crystal	system	theory	effective CN of Ga	average bond distance of Ga to its bonded neighbors [Å]	effective CN of Gd	average bond distance of Gd to its bonded neighbors [Å]	effective CN of N	average bond distance of N to its bonded neighbors [Å]
GaN:Gd (33.3 cat%), layered hexagonal structure with the layers fixed flat	film constrained in plane to the (0001) net of the wurtzite phase, equibiaxial strain -3%, alloy modeled by one Ga32Gd16N48 SQS	r2SCAN+rVV10	3.3	1.890	4.2	2.287	2.8	1.935